First-principles data

According to r2SCAN+rVV10//rev-vdW-DF2, RhCl(PF3)* → RhCl* + PF3* on Rh(211) (remark: the same calculation in rev-vdW-DF2 missed its lab check; the slab's lower magnetic state isn't used) has an ETS − EIS, with the adsorbed reactant as initial state of 0.17 eV. At the rev-vdW-DF2 level, the reaction Mo((CH3)3CN)2(N(CH3)2)2* → Mo(CH3C(CH2)(CH3)N)((CH3)3CN)(N(CH3)2)2* + H* on Mo(110) precovered with 9.1 O per nm² (1.75 nm² cell) (remark: this method missed its lab check on clean surfaces' barriers; the layer rearranges into a higher form than its reference, and a lower one may exist) shows an ETS − EIS, with the adsorbed reactant as initial state of 1.29 eV. At the RPBE//rev-vdW-DF2 level, CH2CC* → CHCC* + H* on Ru(10-15) shows an ETS − EIS, with the adsorbed reactant as initial state of 0.93 eV. At the r2SCAN+rVV10//rev-vdW-DF2 level, CHCO* → CHC* + O* on Ir(111) (remark: the same calculation in rev-vdW-DF2 missed its lab check) shows an ETS − EIS, with the adsorbed reactant as initial state of 1.96 eV. At the RPBE//rev-vdW-DF2 level, the reaction Al(CH3CH(CH2)CH3)2(dmap)* → Al(CH3CH(CH2)CH3)(dmap)* + CH3CH(CH2)CH3* on Al-terminated θ-CuAl2(001) (dmap: 1-dimethylamino-2-propoxide) (remark: the reactant is unbound in this method, so this means little) shows an ETS − EIS, with the adsorbed reactant as initial state of 0.87 eV. At the r2SCAN+rVV10//rev-vdW-DF2 level, the reaction SiCl2N(CH3)2* → N(CH3)2* + SiCl2* on Si/Ti-terminated C54-TiSi2(131) (axes a < b < c) (remark: the same calculation in rev-vdW-DF2 missed its lab check) shows an ETS − EIS, with the adsorbed reactant as initial state of 1.06 eV. At the r2SCAN+rVV10//rev-vdW-DF2 level, CFCO* → CCO* + F* on Cu(111) (remark: the same calculation in rev-vdW-DF2 missed its lab check) shows an ETS − EIS, with the adsorbed reactant as initial state of 0.44 eV. According to r2SCAN+rVV10//rev-vdW-DF2, hydrogen transfer from adsorbed CH3C(CH3)N to the Si-terminated (10-11) surface of hexagonal MoSi2 to form adsorbed CH3C(CH2)N (remark: the same calculation in rev-vdW-DF2 missed its lab check) has an ETS − EIS, with the adsorbed reactant as initial state of 1.33 eV.